DFT results

We ran r2SCAN meta-GGA on Hf0.5Zr0.5O2 (polar orthorhombic, No. 29) doped with Ge and Ti on 3.12% and 3.12% of the cation sites respectively (unstressed, a single quasi-random Hf15Zr15GeTiO64 supercell, uniform P reversal in which polar and spacer layers trade places) (remark: the same calculation in r2SCAN+rVV10 missed its lab check; another path to the same state is lower; real films switch at far lower fields) and found that its forward intrinsic coercive field (maximum-slope estimate from the switching path) is 8.8 MV/cm and its intrinsic E_c from the steepest slope of the path (backward) is 8.9 MV/cm.

When Cl interstitial migration in tungsten hemicarbide in P-31m (easiest diffusion direction, lying in (001)) is calculated with PBEsol + harmonic transition-state theory on rescaled r²SCAN geometries and vibrations (remark: not checked against measurements; the barrier for three-dimensional diffusion is at rougher settings; most of the impurity would be trapped at vacancies, so a measured diffusivity would be lower; reaching this path from the most stable site may cost more), the log10 diffusivity (m²/s, T = 100 °C) is -18.4, the log10 diffusivity (m²/s, T = 400 °C) is -13.1, the log10 diffusivity (m²/s, T = 800 °C) is -10.6, the activation energy for diffusion from the Arrhenius slope at 400 °C is 0.89 eV and the log₁₀ of the diffusivity prefactor in m²/s at 400 °C is -6.4.

We ran r2SCAN meta-GGA on V at the coincidence interface of Cu(111) with Ru(0001) (most stable site, one solute atom per 0.72 nm², matched at 13:12 surface cells, rotated by 16.1°, Ru strained by -2.7% and -2.7%) (remark: an idealized interface, with no sites tried inside the Ru) and found that its nearest Ru neighbor distance of the V solute is 2.32 Å, its nearest Cu neighbor distance of the V solute is 2.48 Å, its Bader charge on the V solute atom is 1.07 e, its on-site moment of the V solute by Hirshfeld population analysis is 0.00 μ_B and its Voronoi volume of the V solute is 12.3 Å3.

When (CH3)3CNH2* → CH3C(CH2)(CH3)NH2* + H* on Mo(110) precovered with 1.7 C6H6/nm² (surface cell area 1.75 nm²) is calculated with rev-vdW-DF2, the d(C–H) at the transition state for the bond being cleaved is 1.51 Å, the absolute value of the transition-state imaginary frequency, frozen slab is 1112 cm⁻¹, the net Bader charge of the adsorbate at the transition state is -0.38 e and the change in forward activation energy on including zero-point energy is -0.17 eV.